Calculated properties

| Formula | Space group | System | Method | Result |
|---|---|---|---|---|
| CGaTi3 | C2/m | Ta-for-Ti substitution (next to 1 C), 1 in 18 | MS1 | density of electronic states g(E) within roughly 0.4 eV on either side of the Fermi level 0.669 states/eV per atom |
| Bi2CdSn | I-42d | neutral Sn vacancy, 32-atom cell | SOGGA | density of electronic states g(E) within roughly 0.4 eV on either side of the Fermi level 0.466 states/eV per atom |
| CaHfSb2 | R-3m | - | DFT-r2SCAN | density of electronic states g(E) within roughly 0.4 eV on either side of the Fermi level 0.191 states/eV per atom |
| AgAl4Ni3 | P4/mmm | - | DFT-r2SCAN | density of electronic states g(E) within roughly 0.4 eV on either side of the Fermi level 0.345 states/eV per atom |
| CdMg7Rh4 | C2/m | close pair | DFT-r2SCAN | density of electronic states g(E) within roughly 0.4 eV on either side of the Fermi level 0.373 states/eV per atom; pair binding energy (negative = bound) -0.009 eV |
| Co2HfSi2 | I4/mmm | In-for-Hf substitution, 20% In | DFT (LDA) | density of electronic states g(E) within roughly 0.4 eV on either side of the Fermi level 0.580 states/eV per atom |
| TaW3S4Se4 | Pm | Sb substituting for W (site 3 of 3), 1 in 6 | r²SCAN+D3(BJ) | density of electronic states g(E) within roughly 0.4 eV on either side of the Fermi level 0.351 states/eV per atom |
| Ge2Ru2Yb | I4/mmm | Ag-for-Ru substitution, 1 in 10 | DFT (LDA) | density of electronic states g(E) within roughly 0.4 eV on either side of the Fermi level 0.534 states/eV per atom |
| CCl8Sc5 | C2/m | S-for-Cl substitution (site 2 of 4), 1 in 16 | DFT-PBEsol | density of electronic states g(E) within roughly 0.4 eV on either side of the Fermi level 0.345 states/eV per atom |
| Ti3Al | Pm-3n | - | OFR2 | density of electronic states g(E) within roughly 0.4 eV on either side of the Fermi level 1.432 states/eV per atom |
| LaRh6Sn4 | P-6m2 | In-for-Sn substitution (6-fold site), 25% In | r²SCAN+rVV10 | density of electronic states g(E) within roughly 0.4 eV on either side of the Fermi level 0.514 states/eV per atom |
| Ga3AlN2Sb2 | P1 | neutral Sb-on-Ga antisite (site 6 of 6), 32-atom cell | DFT (LDA) | density of electronic states g(E) within roughly 0.4 eV on either side of the Fermi level 0.222 states/eV per atom |
| S2Sc3Si | Immm | neutral Si antisite on the S site, 30-atom cell | SOGGA | density of electronic states g(E) within roughly 0.4 eV on either side of the Fermi level 0.284 states/eV per atom |
| MoN2Zr | P-6m2 | F-for-N substitution (next to 3 Mo and 2 Zr), 1 in 16 | HISS | density of electronic states g(E) within roughly 0.4 eV on either side of the Fermi level 0.232 states/eV per atom |
| CoMo2Ni | P4/mmm | neutral Co antisite on the Ni site, 32-atom cell | r²SCAN+rVV10 | density of electronic states g(E) within roughly 0.4 eV on either side of the Fermi level 0.748 states/eV per atom; spin polarization around the Fermi energy 11.85 %; M_tot per cell 6.931 μ_B; maximum site-projected spin moment 1.185 μ_B |
| mitrofanovite Pt3Te4 | R-3m | - | DFT-HSE06 | density of electronic states g(E) within roughly 0.4 eV on either side of the Fermi level 0.273 states/eV per atom |